- Co4Ge2LiZn (P4/mmm, #123): HSE06 hybrid DFT (remark: doubtful: it includes the strain energy of another functional's geometry) excess enthalpy over a mechanical mixture of P4/mmm Co2ZnGe and P4/mmm Co2LiGe -56.53 meV atom⁻¹
- Co8Ge4LiZn3 (I4/mmm, #139): HSE06 hybrid DFT (remark: doubtful: it includes the strain energy of another functional's geometry) excess enthalpy over a mechanical mixture of P4/mmm Co2ZnGe and P4/mmm Co2LiGe -39.38 meV atom⁻¹